At the HSE06@PBE level, a 2D sheet of arsenic trioxide (space group Fdd2, #43) (2-layer) shows a calculated min. direct gap of 5.055 eV. In the lab, bulk As2O3 (monoclinic, P21/c) shows a band gap of 4.0 eV.